DFT results

According to r²SCAN+rVV10, Hf<sub>0.5</sub>Zr<sub>0.5</sub>O<sub>2</sub> (polar orthorhombic, No. 29) doped with La and P on 6.25% and 6.25% of the cation sites respectively (zero external stress, random alloy modelled by one Hf<sub>14</sub>Zr<sub>14</sub>La<sub>2</sub>P<sub>2</sub>O<sub>64</sub> SQS) (remark: the polar phase is strongly distorted; a more distorted form of the stress-free polar phase is lower) has a mean polar displacement of the anions from their fluorite sites of 0.184 Å.